Computed values

Task: estimate the r2SCAN-D4/SMD//B3LYP-D4 result for the aqueous cleavage of the Ti-N bond of Ti(OH)3-NHTi(OH)3 (a cluster model of the oxidised surface of a nitride of Ti) by water (helped by NH3) (3 further explicit waters, etchant at 1 mol/L, hydrolysis) (remark: this method missed its lab check; the metal has fewer neighbors than in many solids, so may react far more easily than its film; the metal may hold too few waters; ωB97M-V's barriers on metals are below measured ones; forms with a further bridge, which can be much lower, were left out).
Answer: overall free-energy barrier ΔG‡ (25 °C, largest climb from the reactants or any earlier minimum) 22.0 kJ/mol and common logarithm of the transition-state theory (TST) rate per bond per second in 1 molar etchant at 25 °C 8.9

Task: estimate the LC-ωPBE-D3(BJ)/SMD//B3LYP-D4 result for the aqueous In–As oxidation reaction between Br₂ and the In(OH)₂(H₂O)–AsH₂ molecular cluster model of InAs (3 extra explicit H2O, [etchant] = 1 M, multistep oxidation, not the lowest path found) (remark: this method missed its lab check; rough, as a constrained structure stands in for a saddle; the metal has fewer neighbors than in many solids, so may react far more easily than its film; the metal may hold too few waters; ωB97M-V's barriers on metals are below measured ones).
Answer: overall free-energy barrier ΔG‡ (25 °C, largest climb from the reactants or any earlier minimum) 13.0 kJ/mol

Task: estimate the r2SCAN-D4/SMD//B3LYP-D4 result for the cleavage of the Si-N bond in Si(NH₂)₂F-NHSiH₃ (a Si3N4 model cluster) by aqueous F⁻ (3 extra explicit H2O, [etchant] = 1 M, associative pathway) (remark: this method missed its lab check; ωB97M-V's Si-N barriers are far below those from measured etch rates).
Answer: overall free-energy barrier ΔG‡ (25 °C, largest climb from the reactants or any earlier minimum) 69.0 kJ/mol and common logarithm of the transition-state theory (TST) rate per bond per second in 1 molar etchant at 25 °C 0.7

Q: What does ωB97M-V/SMD//B3LYP-D4 give for the aqueous cleavage of the Si-O bond of SiF2-O in the ring SiF2O(SiH2O)2 (a cluster model of strained SiO2) by HF with H3O⁺ (microsolvated by 3 additional H2O, c(preassociated etchant) = 1 mol/L, associative path) (remark: this method missed its lab check)?
A: The overall free-energy barrier ΔG‡ (25 °C, largest climb from the reactants or any earlier minimum) is 58.4 kJ/mol and the log10(k_Eyring/s⁻¹) per bond at 25 °C with 1 mol/L pre-associated etchant is 2.6.